Computed values

| Crystal | Theory | Log10 of the holes per cm³ | Supersaturation [eV] |
|---|---|---|---|
| Nb-doped WS2 (10^20.61 cm⁻³) grown at 1100 °C with an anion share of 0.85 | HSE06 defect energies with mass action | 20.61 | -0.0561 |